Computed values

With HSE06, we obtain for BiCdBaBr (R-3m, no. 166) (constrained to the BaSrBiBr lattice) a calculated lowest direct bandgap of 0.271 eV.
Calculations on Al2MnTe4 (I-42m, no. 121) (shear strain of +3.38% between the [001] and [110] directions) with HISS yield a net spin moment of 0.00 μB/atom.